Calculated properties

When half-Heusler LiMgSb (temperature: 1200) is calculated with PET-MAD, by classical dynamics, the linear thermal expansivity α averaged over 300–1200 K in MD with a foundation potential is 23.2 ppm/K.
When Mn2ThU7N16 (Amm2) (temperature: 1200) is calculated with PET-OMat, by classical dynamics, the linear thermal expansivity α averaged over 300–1200 K in MD with a foundation potential is 12.1 ppm/K.
We ran PET-MAD, by classical dynamics on orthorhombic Ni₂RhSi₆ (Immm) (temperature: 1200) and found that its linear thermal expansivity α averaged over 300–1200 K in MD with a foundation potential is 13.2 ppm/K.